Calculated properties

Crystal, System, Functional, Integrated spin magnetization in the atom's Voronoi volume [electrons], s contribution to the site's PAW-sphere spin magnetisation [electrons], PAW-sphere p spin population of the atom [electrons], N_d↑ − N_d↓ in the atom's PAW sphere [electrons]
Si, "point defect Ni_Si, charge -2, spin 1, about C3v symmetry, nucleus: Si with 1 Ni at 2.26 Å and 3 Si at 2.33 to 2.34 Å, 2.26 Å from the atom with the most spin", HSE06, 0.012, -0.004, -0.008, 0.008